Computed values

Crystal & Symmetry & Theory & Remark & Length of lattice vector a [Å] \\
\hline
orthorhombic Ba1 O2 & No. 63 & PBEsol & doubtful & 5.994 \\